| Formula | System | Theory | Remark | log10 of the forward rate constant in s⁻¹ at 200 °C | log10 of the forward rate constant in s⁻¹ at 300 °C | log10 of the forward rate constant in s⁻¹ at 400 °C | log10 of the backward rate constant in site⁻¹ s⁻¹ at 300 °C and unit coverages |
|---|---|---|---|---|---|---|---|
| SiHCl$_2$(a) → SiCl$_2$(a) + H(a) on Ti$_5$Si$_3$(0001)-Si/Ti | - | harmonic transition-state theory on rev-vdW-DF2 | this method missed its lab check on barriers; the program warned about an electronic state | 10.6 | 11.0 | 11.4 | 2.4 |
| the reaction cyclo[C(CHC)CH(O)CHCHCHCH]* → cyclo[C(CHC)CH(O)CHCCHCH]* + H* on Ru(10-11) | - | harmonic transition-state theory on optB88-vdW//rev-vdW-DF2 | the same calculation in rev-vdW-DF2 missed its lab check on barriers | 6.9 | 8.0 | 8.7 | 7.2 |
| bond scission of adsorbed CFO that gives CF* and O* on tungsten (110) | - | harmonic transition-state theory on RPBE//rev-vdW-DF2 | - | 10.6 | 11.0 | 11.4 | -4.3 |
| the reaction Pt(cod)* → Pt(cyclo[CH2CH2CHCHCH2CHCHCH])* + H* on Si-terminated PtSi(011) (axes b < a < c) | cod: 1,5-cyclooctadiene | harmonic transition-state theory on rev-vdW-DF2 | this method missed its lab check on barriers | 2.1 | 3.9 | 5.1 | -1.3 |